| compound | space group | case | method | result | measured |
|---|---|---|---|---|---|
| orthorhombic Be3MoN4 | Pmn21, No. 31 | (010) facet | r2SCAN | surface energy 0.99 J m-2 | - |
| CdSnSbP | Cc | - | r2SCAN+rVV10 | ρ 5.41 g/cc; energy relative to competing phases 20 meV per atom; crystal binding energy relative to isolated atoms 2.86 eV per atom | - |
| tetragonal Nd2MgPd2 | P4/mbm, No. 127 | face: (0 0 1) | r2SCAN, with faces that a learned potential relaxed and DFT didn't | 5 nm particle formation energy from slabs optimized with a machine learning potential rather than DFT -0.502 eV per atom | - |
| tetragonal NbSn2 | I4/mcm, No. 140 | (110) facet, slab: large | BEEF-vdW, on RPBE's structures | energy of adsorption Ead of hydrogen at the BEEF-vdW level -0.69 eV | - |
| MnCo | P4/mmm | - | PBEsol | shear modulus G 166 GPa; Young's modulus 402 GPa | - |
| trigonal Ta3C2As2 | P-3m1, No. 164 | - | r2SCAN | V/N 14.5 Å³/atom | - |
| Ta2VN3 | P-62m | - | r2SCAN | V/N 10.8 Å³/atom | - |
| trigonal BaMn2Bi2 | P-3m1, No. 164 | (10-11) facet | r2SCAN+rVV10 | surface energy 0.76 J m-2 | - |
| rhombohedral BiSb3Te6 | R3m, No. 160 | - | r2SCAN+rVV10 | V/N 33.4 Å³/atom | - |
| tetragonal NiInSb2 | I-42d, No. 122 | - | HSE06+D3 | formation energy from the elements 0.08 eV per atom | - |
| monoclinic LiNb2O3(OH) | P21/m, No. 11 | - | r2SCAN | formation energy from the elements -2.33 eV per atom | - |
| cubic LiYCo12Ni8AlB6 | F-43m, No. 216 | - | r2SCAN | bulk modulus K 207 GPa | - |
| monoclinic MgV2O6 | C2/m, No. 12 | - | HSE06 | formation energy from the elements -2.53 eV per atom | formation enthalpy = -2202 kJ/mol (298 K) |
| TaAsO5 | C2 | - | DD-r2SCANH with spin-orbit coupling | excess of the smallest direct bandgap over the fundamental bandgap at the DD-r2SCANH level 0.03 eV | - |
| monoclinic AuPO3 | P21/c, No. 14 | - | r2SCAN | V/N 16.4 Å³/atom | - |
| orthorhombic ScZr2Co3Sb3 | Imm2, No. 44 | - | r2SCAN | ρ 7.62 g/cc; energy relative to competing phases 57 meV per atom; crystal binding energy relative to isolated atoms 4.84 eV per atom; density of states at the Fermi energy 0.85 per eV per atom | - |
| monoclinic ordered CdSiSb0.5As1.5 | C2, No. 5 | - | HSE06 with spin-orbit coupling | HSE06 spin-splitting energy ΔE at the CBM 0.000 meV; linear-in-k spin-splitting parameter of the conduction band edge from HSE06 0.11 eV Å; Rashba-like share of the spin pattern at the bottom of the conduction band (HSE06 hybrid functional) 51 %; HSE06 single-axis weight of the spin polarisation at the bottom of the conduction band 72 %; overall weight of one spin axis in the CB-edge spin texture with the HSE06 hybrid functional 72 %; valley splitting at the valence band maximum (HSE06) 0.000 meV | - |
| orthorhombic Rh2Mo3O12 | Pbcn, No. 60 | - | r2SCAN | formation energy from the elements -1.72 eV per atom | - |
| orthorhombic ZnSe | Pnnm, No. 58 | - | r2SCAN+rVV10 | bulk modulus K 66 GPa | ZnSe (zincblende, F-43m): bulk modulus = 62 GPa (ultrasonic) |
| orthorhombic ordered ScSb0.25As0.75 | Pmm2, No. 25 | no spin | r2SCAN+rVV10 | formation energy from the elements -1.17 eV per atom | - |
| hexagonal CaO | P63/mmc, No. 194 | - | r2SCAN, without spin-orbit coupling, over all directions | conduction-band effective mass 0.45 m_0 | CaO (phase not stated): electron mass = 0.5 m_e (700 K, Hall mobility) |
| orthorhombic CsCuZrTe3 | Cmcm, No. 63 | - | HSE06 | theoretical direct gap Eg^dir 0.19 eV; theoretical Eg^SOC 0.00 eV | - |
| monoclinic Y2IrO6 | P21/c, No. 14 | (10-2) facet | r2SCAN | surface energy 0.75 J m-2 | - |
| RbIn31 | I4/mmm | (301) surface | PBEsol | surface energy 0.40 J m-2 | - |
| PaBeAl3C4 | Cm | (010) surface | RPBE | adsorption energy of atomic carbon at the GGA-RPBE level 0.43 eV | - |
| ZnBeTeSe | R3m | - | HSE06+D3 | theoretical direct gap Eg^dir 2.59 eV; theoretical Eg^SOC 2.32 eV; ρ 5.38 g/cc; energy relative to competing phases 71 meV per atom | - |
| cubic BeCo2O4 | Fd-3m, No. 227 | - | r2SCAN | shear modulus G 145 GPa; Young's modulus 364 GPa | - |
| orthorhombic MgAl4As4Te | Cmc21, No. 36 | - | r2SCAN+rVV10 | V/N 24.4 Å³/atom | - |
| trigonal ScTa2O6 | P321, No. 150 | - | r2SCAN | Wulff shape elongation 1.02; flatness of the equilibrium crystal habit 1; area-averaged γ of the equilibrium crystal shape (ECS) 1.20 J m-2; E_form (5 nm NP) -3.076 eV per atom; sphericity of the equilibrium crystal shape 0.96 | - |
| orthorhombic ordered BeTe0.5Se0.5 | Pna21, No. 33 | As substituting for Se | r2SCAN+rVV10, against HSE06's band edges | acceptor level above the VBM 0.65 eV; deepest defect energy level (above the VBM or below the CBM, whichever is closer) 0.65 eV | - |
| tetragonal ScAlSF4 | P4/mmm, No. 123 | - | r2SCAN | V/N 14.2 Å³/atom | - |
| hexagonal Mn3Fe3As2S | P-62m, No. 189 | - | r2SCAN | largest site-resolved magnetic moment 3.74 μB; μ0M 0.00 T; absolute DOS spin polarization at EF 0.00 %; energy gain of the FM state over the most stable alternative spin configuration -30.2 meV per magnetic atom | - |